Calculated properties

* β-phase ZrF4(100), ligand transfer F* + SiFCl3 → Cl* + SiF2Cl2, which hands Cl to a top Zr atom (originally bonded to 6 F), 1.54 nm² cell: r2SCAN+rVV10 zero-point energy contribution to the activation energy from the adsorbed state 0.00 eV, zero-point correction to the apparent activation barrier, measured from the separated reactants 0.03 eV, ZPE correction to the adsorption energy before reaction 0.03 eV
* indium gallium oxide (amorphous, 1 In per 2 Ga), O atom (bonded to 2 In and 1 Ga; to 2 In and 2 Ga without the defect; 3.59 Å from the defect) at interstitial H (charge +1; as a hydroxyl; nearest metals Ga at 2.4 Å, In at 2.8 Å, Ga at 2.8 Å, In at 3.0 Å and Ga at 3.1 Å): LAK on r2SCAN geometries (remark: such values missed their lab check; a learned potential made the glass) electric quadrupole coupling constant C_Q of the O-17 nucleus 4.77 MHz